Calculated properties

zinc-blende GaP (F-43m, no. 216), defect pair of Ga-site Si and P-site O, charge 0, atom: O with 1 Si at 1.62 Å and 1 Ga at 1.97 Å, part of the defect by r²SCAN ΔSCF (remark: such values missed their lab check; one k-point can split like atoms by about 0.3 eV) => O 1s BE shift referenced to the oxygen-on-phosphorus defect with charge +1 -0.51 eV, initial-state component of the O 1s XPS chemical shift, referenced to oxygen substituting for phosphorus in the +1 charge state -1.07 eV, core-hole screening contribution to the O 1s binding-energy shift with respect to substitutional O_P with charge +1 0.56 eV
model 3 of the SiO₂/Si(001) interface, O atom (bonded to 2 Si at 1.62 to 1.64 Å with an angle of 140°; 4.1 Å from the defect's centre; 0.6 Å into the amorphous SiO2 from the interface) at a Si vacancy with added H (charge -1; 3.0 Å into the Si from the interface) in a stack by r²SCAN ΔSCF on HSE06 geometries (remark: atoms' shifts narrowly missed their lab check; one small model of the interface; atoms move off their sites) => O 1s core-level shift relative to the same atom in the defect-free structure -0.39 eV
amorphous Ga-Zn mixed oxide with a molar Ga-to-Zn ratio of 1:1, O atom (neighbours Zn at 1.88 Å (which has 4 O), Zn at 1.96 Å (4 O), Zn at 1.97 Å (4 O), Zn at 2.04 Å (3 O); 3.03 Å from the defect) at interstitial H (charge -1; as H on metal; nearest metals Zn at 1.6 Å, Ga at 2.1 Å, Ga at 2.4 Å, Zn at 3.0 Å and Zn at 3.1 Å) by HSE06 ΔSCF on r²SCAN geometries (remark: not checked against measurements; a learned potential made the glass; usually not the lowest form at this charge; without the cell's charged background, about 0.2 eV higher per unit of positive charge) => XPS chemical shift ΔEb of the O 1s level relative to its mean in the defect-free film -0.48 eV
clean Cu(111) surface, O atom (bonded to O, and to 2 Cu of the surface) of intact adsorbed HO2, surface coverage 1.14 nm⁻² by PBEsol ΔSCF on r²SCAN+rVV10 geometries (remark: not checked against measurements; at best metastable, as a reacted form is lower) => XPS chemical shift of O 1s vs. O bonded to 2 H in H₂O(g) (adsorbate-free surface work function added) -4.11 eV
amorphous InGaZnO4 of low density (4.75 g/cm³), O atom (neighbours In at 2.08 Å (which has 4 O), In at 2.09 Å (5 O), In at 2.13 Å (3 O); 2.43 Å from the defect) at an O vacancy (charge 0; the missing O was bonded to 2 In and 1 Ga; nearest metals In at 1.5 Å, Ga at 1.7 Å, Zn at 2.5 Å, In at 2.7 Å and Ga at 3.0 Å) by r²SCAN ΔSCF (remark: not checked against measurements; a learned potential made the glass; includes a lasting rearrangement of the glass) => XPS chemical shift ΔEb of the O 1s level relative to its mean in the defect-free film -0.14 eV
amorphous Al₂O₃ capped with amorphous ZrO₂, O atom (bonded to 1 Al at 1.82 Å and 2 Zr at 2.08 to 2.13 Å; 2.5 Å from the defect's centre; at the interface) at an O vacancy (charge 0; 1.8 Å into the amorphous ZrO2 from the interface) in a stack by r²SCAN ΔSCF on HSE06 geometries (remark: atoms' shifts narrowly missed their lab check; one small model of the interface) => ΔEB(O 1s) referenced to the average line position inside the a-ZrO₂ layer without the defect 0.28 eV
hydroxylated m-HfO₂(-111) slab with 2.3 singly coordinated and 2.3 bridge-bonded OH groups per nm² of surface, O atom (in C4FeO4; bonded to C, and to Hf of the surface; one of 2 alike) of the adsorbed product of the step Fe(CO)5 → Fe(CO)4* + CO, surface coverage 0.76 nm⁻² by r²SCAN ΔSCF on r²SCAN+rVV10 geometries (remark: not checked against measurements; the product may have lower forms; less sure, as electrons probably drifted into a level that the hole pulls down) => O 1s BE shift from the 5-atom average of O bonded to C in gas-phase Fe(CO)₅ -1.48 eV, final-state (screening) contribution to the O 1s binding-energy shift relative to O bonded to C in gaseous Fe(CO)₅, averaged over 5 such atoms -1.34 eV
amorphous SiO₂ surface with OH at an areal density of 4.1 nm⁻², O atom (in C3H7O2V; bonded to V) of the adsorbed product of the step O-H* + O-VO(OiPr)2* → (O)2VO(OiPr)* + iPrOH (earlier: VO(OiPr)3 binds at O-H and loses OiPr as iPrOH), surface coverage 0.69 nm⁻² by HSE06 ΔSCF on r²SCAN+rVV10 geometries (remark: not checked against measurements; one small patch, and a learned potential made the glass; the surface is metastable, as it has a lower form; the product may have lower forms) => core-level O 1s binding-energy shift (relative to O bonded to V in gaseous VO(OiPr)3) 0.89 eV
hexagonal La₂O₃ (P-3m1, no. 164), La-site Y, charge 0, atom: O with 1 Y at 2.32 Å and 3 La at 2.35 Å, 2.3 Å from the defect by HSE06 ΔSCF on r²SCAN geometries (remark: such values missed their lab check) => O 1s core-level shift relative to the same site in the perfect crystal -0.01 eV, O 1s XPS chemical shift vs. the mean of all oxygen sites in the defect-free crystal 0.13 eV
HfZrO4 (Pc), F on O's site next to La on Hf's site, polar orthorhombic phase, Hf and Zr in alternate (001) planes, charge 0, on the O site with 2 Hf at 2.04 to 2.13 Å and 1 Zr at 2.17 Å, atom: O with 1 Zr at 2.03 Å, 1 Hf at 2.06 Å and 1 La at 2.21 Å, 2.2 Å from the defect by PBEsol ΔSCF on r²SCAN geometries (remark: such values missed their lab check) => O 1s core-level shift relative to the same site in the perfect crystal -0.22 eV, O 1s XPS chemical shift vs. the mean of all oxygen sites in the defect-free crystal -0.44 eV
amorphous InGaZn₄O₇ capped with amorphous HfO₂, O atom (bonded to 1 Ga at 1.85 Å, 1 Zn at 2.02 Å and 2 In at 2.25 to 2.27 Å; 2.3 Å from the defect's centre; 3.2 Å into the amorphous InGaZn4O7 from the interface) at a Zn vacancy with added H (charge -1; 1.4 Å into the amorphous InGaZn4O7 from the interface) in a stack by HSE06 ΔSCF (remark: atoms' shifts narrowly missed their lab check; one small model of the interface; includes a wider rearrangement of the stack; the passivant doesn't stay bonded at the defect) => ΔEB(O 1s) referenced to the average line position inside the a-InGaZn₄O₇ layer without the defect 0.10 eV
amorphous In₃GaZn₂O₈ capped with amorphous Al₂O₃, O atom (bonded to 3 Al at 1.82 to 1.87 Å; 2.0 Å from the defect's centre; 1.3 Å into the amorphous Al2O3 from the interface) at an O vacancy (charge +2; 0.6 Å into the amorphous In3GaZn2O8 from the interface) in a stack by PBEsol ΔSCF on HSE06 geometries (remark: atoms' shifts narrowly missed their lab check; one small model of the interface; includes a wider rearrangement of the stack; atoms move off their sites) => ΔEB(O 1s) referenced to the average line position inside the a-Al₂O₃ layer without the defect 1.12 eV, O 1s initial-state shift with respect to the average binding energy in the interior of the amorphous Al₂O₃ without the defect 1.32 eV, ΔBE(O 1s), final-state component, w.r.t. avg. BE inside defect-free a-Al₂O₃ -0.20 eV
amorphous In-Ga-Zn oxide (In:Ga:Zn = 2:1:3), hydroxyl's O at interstitial H (charge +1) by LAK ΔSCF on r²SCAN geometries (remark: a learned potential made the glass; without the cell's charged background, about 0.2 eV higher per unit of positive charge; some sites include a lasting rearrangement of the glass) => O 1s XPS binding-energy shift from the element's mean in the defect-free film (29-site average) 1.54 eV, lowest O 1s core-level shift among 29 sites, relative to the mean O 1s binding energy of the defect-free film 0.66 eV, O 1s BE shift vs. the defect-free film's O mean (highest of 29 sites) 2.39 eV, chemical shift of the O 1s binding energy with respect to its average in the defect-free film, averaged over the 8 O atoms bound to 2 In and 1 Zn 1.40 eV, average O 1s binding energy shift of the 3 O atoms coordinated by 3 In, with respect to the O average in the defect-free film 1.75 eV, O 1s ⟨ΔEb⟩ over the 5 sites with bonds to 1 In, 1 Ga and 1 Zn (zero at the mean O binding energy of the film without defects) 1.80 eV
Mo(110)/a-Al₂O₃/Mo(110) (+6.2 O/nm²), added O atom (bonded to 1 Al at 1.86 Å and 3 Mo at 2.08 to 2.19 Å; 1.1 Å outside the electrode's outer plane) at interstitial O (1.1 Å outside the electrode's outer plane) in a stack by r²SCAN ΔSCF (remark: atoms' shifts narrowly missed their lab check; one small model of the interface; the stack has a lower, rebuilt form; the shift's zero is unsure by a few tenths of an eV) => ΔBE(O 1s) vs. the defect-free a-Al₂O₃ average at 3–5.5 Å from the metal -1.27 eV
nitrided SiO2 on 4H-SiC(11-20), O atom (bonded to 1 H at 0.97 Å and 2 Si at 1.74 to 1.75 Å; bonded to the added H; 3.3 Å into the amorphous SiO2 from the interface) at interstitial H (charge +1; 3.1 Å into the amorphous SiO2 from the interface) in a stack by r²SCAN ΔSCF on HSE06 geometries (remark: atoms' shifts narrowly missed their lab check; one small model of the interface) => ΔEB(O 1s) referenced to the average line position inside the a-SiO₂ layer without the defect 4.05 eV
amorphous Ta₂O₅ surface with OH at an areal density of 4.7 nm⁻², O atom (in C7H12NOZr; bonded to H and Zr; accepting an H bond from O) of the adsorbed product of the step O-Zr(C5H5)(NMe2)2* + H2O → O-Zr(C5H5)(NMe2)(OH)* + HNMe2 (earlier: ZrCp(NMe2)3 binds at O-H and loses NMe2 as HNMe2), surface coverage 0.79 nm⁻² by r²SCAN ΔSCF on r²SCAN+rVV10 geometries (remark: not checked against measurements; one small patch, and a learned potential made the glass; the surface is metastable, as it has a lower form; the product may have lower forms) => XPS chemical shift of O 1s vs. O bonded to 2 H in H₂O(g) -3.40 eV, O 1s initial-state shift vs. O bound to 2 H in H₂O(g) -0.31 eV, screening contribution to the O 1s binding energy shift with respect to O bound to 2 H atoms in gaseous H₂O -3.09 eV